DFT results

r2SCAN+rVV10 run on a free-standing (101) film of 5 cation layers cut from tetragonal (P42/nmc) HfO2, indexed on a 3.6 × 3.6 × 5.2 Å cell, with 1 × (O replaced by 2 F) on each face per 45 Å² cell (remark: not checked against measurements) finished: E(parent bulk) − E(monoclinic P21/c bulk) = 127.8 meV per cation
one-shot HSE06 on r2SCAN+rVV10 orbitals and geometries run on polar o-phase (Pca21) Hf0.5Zr0.5O2 (100) film with 4 layers of metal ions and vacuum on both sides, polar axis c, Hf and Zr in alternate planes, bare (remark: not checked against measurements) finished: E(parent bulk) − E(monoclinic P21/c bulk) = 66.1 meV per cation